Simulation summary

transition-state theory on RPBE//r²SCAN+rVV10 run on hydroxylated (0001) surface of α-quartz SiO2 with 9.7 geminal Si-OH groups per nm², etch step (*O)SiCl3 + HCl(g) + H2O(g) → *OH + H2O(g) + SiCl4(g) (HCl breaking the last Si-O back bond, with H2O as the proton's relay; once the site has reacted with 1 HCl), lateral cell size: 1.44 nm² (remark: r2SCAN+rVV10 missed its lab check on barriers; a higher saddle may lie on the way; a proton is already shared or passed in the adsorbed state) finished: log10 of the rate constant in s⁻¹ for reaction from the adsorbed state at 25 °C = -9.3